formula	symmetry	theory	result	experiment
Nb₂O₅	C2/m, #12	HSE06	calculated least direct gap 1.34 eV	Nb2O5 (orthorhombic, Pbam): band gap 3.5 eV
LaTlO₃	P6₃cm, #185	HSE06	calculated least direct gap 2.47 eV	-
AcLi₃As₂	P3̄m1, #164	HSE06	calculated least direct gap 1.49 eV; calculated band gap with spin-orbit coupling 1.02 eV	-
Cs2Ge2O3	I213	HSE06	calculated least direct gap 2.43 eV; calculated band gap with spin-orbit coupling 2.41 eV; density 4.72 g/cm³; energy above competing phases 80 meV/atom	-